[r²SCAN] In-Zn-O in the amorphous phase (In:Zn at. ratio 2:1), In atom (neighbours O at 2.08, 2.15, 2.19, 2.25 and 2.61 Å; H at 1.82 Å; nearest metal In at 3.04 Å; 1.82 Å from the defect) at interstitial H (charge -1; as H on metal; nearest metals In at 1.8 Å, In at 1.9 Å, Zn at 2.6 Å, In at 3.2 Å and Zn at 3.5 Å) (remark: not checked against measurements; a learned potential made the glass; usually not the lowest form at this charge; without the cell's charged background, about 0.2 eV higher per unit of positive charge; with the core hole its sign may differ): initial-state contribution to the In 1s binding energy shift from the average over In atoms in the defect-free film = 0.28 eV, initial-state In 1s core-level binding energy shift relative to the same atom in the defect-free structure = 0.19 eV
[r²SCAN] amorphous multicomponent oxide with In, Ga and Zn cations in a mole ratio of 1:4:1, In atom (bonded to 6 O; 3.88 Å from the defect) at an O vacancy holding one H (charge -1; as H on metal; the missing O was bonded to 3 Ga; nearest metals Ga at 1.7 Å, Ga at 1.7 Å, Ga at 1.7 Å, Ga at 3.5 Å and Ga at 3.7 Å) (remark: not checked against measurements; a learned potential made the glass; metals trap two of the electrons, and in HSE06 such forms are almost never as stable as charge +1; without the cell's charged background, about 0.2 eV higher per unit of positive charge; with the core hole its sign may differ): initial-state contribution to the In 1s binding energy shift from the average over In atoms in the defect-free film = -0.58 eV, initial-state In 1s core-level binding energy shift relative to the same atom in the defect-free structure = -0.05 eV